Simulation summary

## Σ73 (11 5 0)[001] symmetric tilt grain boundary in bcc Mo
RPBE results
remark: the same calculation in r2SCAN missed its lab check
grain boundary energy per unit area: 2.061 J m⁻²

## gas-phase negative ion formation via e⁻ + AsO2H → AsO2 + H⁻
PBE0-D3(BJ)//ωB97X-D3(BJ) results
remark: not checked against measurements
thermochemical threshold at 0 K: 1.76 eV